Simulation summary

amorphous InGaZnO4 of low density (5.24 g/cm³), O atom (bonded to 1 In, 1 Ga and 1 Zn; 2.15 Å from the defect) at interstitial H (charge -1; as a hydroxyl; nearest metals In at 2.5 Å, In at 2.7 Å, Zn at 2.8 Å, In at 2.8 Å and In at 3.1 Å) by HSE06 on r2SCAN geometries (remark: such values missed their lab check; a learned potential made the glass; metals trap two of the electrons, and in HSE06 such forms are almost never as stable as charge +1; includes a lasting rearrangement of the glass) → ¹⁷O C_Q 5.19 MHz
the reaction SiF2I2* → SiFI2* + F* on Si-terminated hexagonal MoSi2(10-11) by harmonic transition-state theory on RPBE//rev-vdW-DF2 (remark: an adsorbate has partly split) → log10 of the backward rate constant in site⁻¹ s⁻¹ at 300 °C and unit coverages 0.6
pyridine adsorbed on Si(100)-(2×1), with one Cl on each dimer atom, coverage 0.85 per nm², intact by r2SCAN+rVV10 → closest-contact distance between adsorbate N and surface Cl atoms not bonded to each other 3.26 Å
monoclinic Hf0.5Zr0.5O2 (P21/c) with uncompensated O vacancies on 3.12% of O sites, clamped to the polar phase's (111) plane at +2% biaxial strain, in its own lowest orientation, one quasi-random Hf16Zr16O62 cell by r2SCAN meta-GGA (remark: not checked against measurements) → mean static dielectric constant at fixed strain 20.4, out-of-plane static permittivity at fixed strain, long axis about 55° and twofold axis about 55° from the film normal, with the normal inside the obtuse monoclinic angle 21.1, direction-averaged optical permittivity 5.29, lowest principal static dielectric constant at constant strain 17.4, middle principal static relative permittivity at fixed strain 21.5, maximum principal value of the clamped static dielectric tensor (constant strain) 22.3
wurtzite GaN doped with 16.7% Y on the cation sites, (0001) film at -3% biaxial strain, one quasi-random Ga40Y8N48 cell, lowest unconstrained path found for polarization reversal in 48 formula units by DFT (PBEsol) (remark: not checked against measurements) → activation barrier for ferroelectric switching 93.1 meV per formula unit
initially bare Al(100), after adsorbing 3.1 O per nm², reaction O(g) → O(surface), 1.27 nm² cell by RPBE//r2SCAN+rVV10 (remark: r2SCAN+rVV10 missed its lab check; a rebuilt layer, which a real surface needn't reach) → ΔEr averaged over coverage from 0 to this value -6.94 eV
the aqueous cleavage of the B-O bond of [BF2(OH)-OH]⁻ by HF, 3 further explicit waters, etchant at 1 mol/L, dissociative path by ωB97M-V/SMD//B3LYP-D4 (remark: this method missed its lab check; no saddle was found, so a constrained structure stands in for it) → electronic energy of the first transition state relative to the separated reactants (B-O breaks) 9.5 kJ/mol, ΔEel(TS2, B–F formation) vs. separated reactants 20.0 kJ mol⁻¹
NH3 on unpassivated, bare Cu(100), coverage 0.99 per nm², intact by r2SCAN+rVV10 → substrate deformation energy E_def,sub 0.06 eV, adsorbate deformation energy 0.00 eV, interaction energy of the deformed adsorbate and surface -0.95 eV, nonlocal dispersion contribution to the adsorption energy -0.15 eV, change in zero-point energy upon adsorption 0.09 eV, ω_max of the adsorbate (harmonic) 3547 cm-1
anatase TiO2 with 4 Ti replaced by Sn in a supercell of 8 formula units, one quasi-random cell, stress-free, space group P2221, the ideal anatase cell's axes a ≤ b, single domain at 0 K and fixed strain by r2SCAN+rVV10 with PBEsol's Born charges and ε∞ (remark: this method missed its lab check) → differential permittivity along b averaged over fields from −1 to +1 MV/cm 50.5, induced polarisation along the b axis at 1 MV/cm 4.38 μC/cm2, volumetric capacitive energy density at 1 MV cm⁻¹ along b 1.95 J/cm³
zinc blende Al0.75Sc0.25N with compensating vacancies on 4.17% of the cation sites and compensating vacancies on 4.17% of the N sites, stress-free, one quasi-random Al34Sc12N46 cell by DFT-LDA (remark: the same calculation in HSE06 missed its lab check) → calculated band gap Eg (counting any defect levels) 1.0 eV
gas-phase dissociation WCl5(PMe3)⁻ → WCl4(PMe3)⁻ + Cl by ωB97M-V//ωB97X-D3(BJ) (remark: not checked against measurements; far from the other functionals) → energy change on dissociation at 0 K 3.70 eV
initially bare monoclinic HfO2(-111), then modified (O replaced by 2 F: 0.8 per nm²), recoil ejection of HfF from the surface, kick along the outward normal to the group HfF as a whole with ligands that it shared with its neighbours, which has 5 Hf-O, 1 Hf-F and 1 F-Hf bonds to the surface and whose Hf lies 1.23 Å below the highest atom, 1.31 nm² cell at 0 K by r2SCAN molecular dynamics (remark: not checked against measurements; may be off, as the trajectory didn't conserve energy well; it passes close to another atom; the threshold for a recoil of one of its atoms alone could be quite different) → threshold recoil energy (at which the Hf leaves as HfF2O) 18.4 eV
wurtzite AlN with Sc on 33.3% of the cation sites, (0001) film at +3% biaxial strain, one quasi-random Al32Sc16N48 cell, single domain by r2SCAN meta-GGA (remark: not checked against measurements) → elastic stiffness coefficient c11 (Voigt notation) 286 GPa, elastic stiffness coefficient c12 (Voigt notation) 130 GPa, elastic stiffness coefficient c13 (Voigt notation) 127 GPa, elastic stiffness coefficient c33 (Voigt notation) 144 GPa, elastic stiffness coefficient c44 (Voigt notation) 125 GPa
electron-impact ion-pair formation from gas-phase WI3 giving WI2⁺ and I⁻ by ωB97M-V//ωB97X-D3(BJ) (remark: not checked against measurements) → thermochemical threshold at 0 K 7.86 eV
CO⁺ + Mo(CO)2(PH3) + 2e⁻ fragmentation channel of gas-phase Mo(CO)3(PH3) under electron impact by B2GP-PLYP-D3(BJ)//ωB97X-D3(BJ) (remark: not checked against measurements) → thermochemical threshold at 0 K 16.04 eV
hydroxyl-terminated α-Al2O3(0001) (bridging OH, 15.3 nm⁻²), ordered monolayer of the aminosilane C14H16F17NSi (O-H* + R-SiMe2(NMe2) → O-SiMe2R* + HNMe2, R = 1H,1H,2H,2H-perfluorodecyl), 2.56 molecules per nm², 2 per cell by rev-vdW-DF2 (remark: this kind of calculation missed its lab check; such tilts were far too large) → mean tilt angle θ of the tails relative to the surface normal 44.5 deg
titanium monosilicide (Pnma, orthorhombic) by RPBE (remark: not checked against measurements) → Schottky defect formation energy per formula unit, non-interacting defects 4.19 eV, formation energy of a well-separated antisite pair 6.42 eV, Ti Frenkel defect formation energy per pair, non-interacting limit 7.91 eV, Si Frenkel defect formation energy per pair, non-interacting limit 6.12 eV
IrAl (Pm-3m, cubic), O in an interstitial position, most stable site, O next to 2 Al and 2 Ir, O taken from O2 gas by RPBE on rescaled r2SCAN geometries (remark: not checked against measurements; the real crystal is probably full of vacancies, unlike this ideal one) → heat of solution without zero-point correction 1.17 eV, energy of solution corrected for zero-point vibrations using r2SCAN frequencies 1.23 eV
Ruddlesden–Popper (RP) compound Ba3Ti2O7, stress-free, space group Fmm2, the ideal Ruddlesden-Popper cell's axes a ≤ b by PBEsol on r2SCAN+rVV10 geometries (remark: this method missed its lab check) → high-frequency dielectric constant along a 5.49, high-frequency dielectric constant along b 5.49, cc component of the high-frequency dielectric tensor ε∞ 5.40
In-Ga-O in the amorphous phase (In:Ga at. ratio 1:1), Ga atom (bonded to 6 O; 3.29 Å from the defect) at an O vacancy holding one H (charge +1; as H on metal; the missing O was bonded to 1 In and 2 Ga; nearest metals Ga at 1.8 Å, In at 2.0 Å, Ga at 2.7 Å, Ga at 3.0 Å and In at 3.2 Å) by HSE06 on r2SCAN geometries (remark: such values missed their lab check; a learned potential made the glass) → ⁷¹Ga quadrupole coupling C_Q (eQV_zz/h) -12.9 MHz
4H-silicon carbide (P6_3mc, hexagonal), N–B complex (N_{C}–B_{C}), 4H polytype, charge +1, spin 1/2, on the hexagonal site of C and the quasi-cubic site of C, about C1 symmetry, nucleus: Si with 2 C at 1.87 Å, 1 N at 1.91 Å and 1 B at 1.92 Å, 1.92 Å from the atom with the most spin by r2SCAN on HSE06 geometries → Voronoi atomic spin population ρ 0.003 electrons
clean (110) surface of NiAl, Cl atom (bonded to W, and to Al of the surface; one of 4 alike) of intact adsorbed WCl5, coverage 1.08 per nm² by RPBE ΔSCF on r2SCAN+rVV10 geometries (remark: its lab check passed, but had no case like this) → EB(Cl 2p3/2) (EF = 0, calibrated to one experimental line) 198.51 eV
SiH2OH(ads) → SiHOH(ads) + H(ads) on Si-terminated Mo3Si(110) by harmonic transition-state theory on r2SCAN+rVV10//rev-vdW-DF2 (remark: the same calculation in rev-vdW-DF2 missed its lab check on barriers) → log10(k1/s⁻¹), forward step, T = 200 °C 11.5, log10(k1/s⁻¹), forward step, T = 300 °C 11.8, log10(k1/s⁻¹), forward step, T = 400 °C 12.0
gaseous V(NH2)2, name: diamidovanadium by PBE0-D3(BJ)//ωB97X-D3(BJ) (remark: not checked against measurements) → vertical ionization energy 7.20 eV, adiabatic ionization energy (AIE) 6.90 eV, EA (vertical) 0.15 eV